Q: What does HSE06 hybrid DFT give for neutral Li on the Fe site (Li_Fe) (site 3 of 3) in monoclinic Fe₃Li₄NbO₁₂ (space group P2) (periodic cell with 40 atoms) (remark: not the ground state)?
A: The theoretical maximum gap around the Fermi energy is 1.030 eV, the theoretical electronic gap between occupied and empty levels is 0.430 eV, the net spin magnetic moment per cell is 15 μB and the maximum spin magnetic moment on a single atom is 2.712 μB.

Task: estimate the GFN1-xTB (tight binding) result for Cr on the Mo site (Cr_Mo) (site 1 of 2) in trigonal Mo₂S₈TiW (space group P3m1) (site fraction 1/6) (remark: doubtful: it relaxed to a cell whose proportions differ from the given one's by over 8%).
Answer: N(E) within ~0.4 eV of EF 0.287 states/eV per atom

Task: estimate the r2SCAN meta-GGA result for the (001) cubic barium silicofluoride surface (space group Fm3̄m) (d_slab = 12.8 Å).
Answer: conduction band minimum below the vacuum level 1.37 eV

Task: estimate the PET-OMAD-S+D3(BJ) (machine-learned potential) result for the (112̄0) trigonal As₂Hg surface (space group P3̄m1) (d_slab = 11.1 Å).
Answer: specific surface energy 0.74 J/m2

Q: What does HSE06 hybrid DFT give for Fe substituting for Nb in Cs2NbBr2I4 (space group I4/mmm) (1 in 4) (remark: doubtful: it includes the strain energy of another functional's geometry)?
A: The substitution energy is -0.52 eV.

Q: What does r²SCAN+SOC give for neutral interstitial B (Bᵢ) in tetragonal Ru₆TaW (space group P4/mmm) (periodic cell with 32 atoms)?
A: The N(E) within ~0.4 eV of EF is 0.867 states/eV per atom.

Task: estimate the TASK result for Re substituting for Si in SiO2 (space group P6322) (8.33% Re) (remark: doubtful: differences from other cells or methods may come from unequal k-meshes, smearings or other settings).
Answer: maximum spin magnetic moment on a single atom 0.856 μB

Q: What does TM give for hexagonal As₂MoSc₆ (space group P6̄2m) (remark: doubtful: it includes the strain energy of another functional's geometry)?
A: The ΔEf is -0.68 eV/atom.

Task: estimate the sX-LDA result for the (010) monoclinic FFrO₂Se surface (space group P2₁/m) (d_slab = 9.9 Å).
Answer: theoretical direct gap Eg,dir 4.741 eV

Q: What does vdW-DF3-opt1 give for I on the Te site (I_Te) (site 1 of 3) in monoclinic zirconium tritelluride (space group P2₁/m) (site fraction 1/24)?
A: The substitution energy is -0.46 eV.

Q: What does r2SCAN meta-GGA give for trigonal CoO₆PbRu (space group P312)?
A: The magnetization M is 0.13 μ_B/atom.

Task: estimate the r²SCAN+rVV10 result for a neutral Ba interstitial in BaBiSe3 (space group P-1) (30-atom cell, from the pure elements) (remark: doubtful: it includes the strain energy of another functional's geometry).
Answer: formation enthalpy -1.44 eV

Task: estimate the PET-OMat-S (machine-learned potential) result for the (010) orthorhombic Al₅CoCu₂Ru surface (space group Imm2) (d_slab = 12.3 Å).
Answer: specific surface energy 1.05 J/m2

Task: estimate the DFT (PBEsol) result for a neutral N interstitial in Mg2FeO4 (space group I41/amd) (28-atom cell, from the pure elements).
Answer: formation enthalpy 2.12 eV

Q: What does DFT-LDA give for vanadium on the Cd site in tetragonal CdHg₂SeTe₂ (space group I4̄m2) (site fraction 1/5) (remark: doubtful: the moment doesn't fit the electron count, so bands are partly filled on this k-mesh)?
A: The net spin magnetic moment per cell is 2.75 μB and the maximum spin magnetic moment on a single atom is 2.788 μB.

Task: estimate the HSE06+D3 result for trigonal S₂Se₈Sn₄Ti (space group P3m1).
Answer: theoretical maximum gap around the Fermi energy 0.784 eV and theoretical electronic gap between occupied and empty levels 0.784 eV